Calculated properties

When α-B₆O (evaluated at temperature T = 600 K) is calculated with DFT (r2SCAN), the a-axis lattice thermal conductivity is 84 W/(m·K), the lattice thermal conductivity along the b axis is 84 W/(m·K) and the lattice thermal conductivity along [001] is 64 W/(m·K).
We ran r²SCAN+rVV10 on gamma-GaSe in R3m, No. 160 (evaluated at temperature T = 600 K) and found that its κ_lat is 7.9 W/(m·K), its isotopically pure lattice thermal conductivity is 8.1 W/(m·K), its lattice thermal conductivity κL for 100 nm grains is 4.8 W/(m·K), its lattice component of thermal diffusivity is 4.8 mm²/s, its ρc_v is 1.66 MJ/(m³ K) and its mode-heat-capacity-weighted average anharmonic linewidth as a percentage of frequency is 1.7.